| Compound | Space group | System | Theory | Remark | Result |
|---|---|---|---|---|---|
| MgBe₃S₃Se | Pmm2 | - | DFT-LDA | - | V/N 16.3 Å³ per atom |
| Ni₄Cu₃Zn | I4/mmm | -1.6% equibiaxial strain in (100) | DFT (PBEsol) | - | strain energy Es 7.105 meV/atom; mean in-plane normal stress in the tension-positive convention -6.619 GPa |
| Ga5P2AsSb2 | I-4m2 | -3% biaxial strain in the (001) plane, other dimensions held | HSE06 hybrid DFT | - | computed minimum direct band gap 1.185 eV |
| LaFe₂Si | P6₃/mmc | - | optPBE-vdW | - | computed bandgap energy 0.00 eV |
| CuGaClBr₃ | P1 | - | PET-OMAD-S (machine-learned potential) | - | G_VRH 6.33 GPa; Young's modulus (Voigt–Reuss–Hill average) 15.01 GPa; Poisson's ratio (Hill) 0.186; polycrystalline longitudinal elastic wave velocity vl 2.016 km/s; transverse acoustic velocity vT in polycrystalline form 1.252 km/s; Debye temperature from elastic constants 135.3 K |
| tristrontium dinitride (Sr₃N₂) | C2/m | -1.5% uniaxial strain parallel to [100] | r2SCAN meta-GGA | - | length of lattice vector a 15.70 Å; b 4.091 Å; c 10.12 Å; calculated density 4.530 g/cc; mean nearest-neighbour distance 2.551 Å; minimum first-shell distance around N 2.474 Å |
| PtPdCdIn | Pmmm | - | vdW-DF-cx | doubtful: it includes the strain energy of another functional's geometry | E_form -0.43 eV atom⁻¹ |
| Ta₅Ru | Cmmm | - | rVV10 | - | mean density of states in a window of roughly ±0.2 eV centred on EF 0.818 states/eV per atom |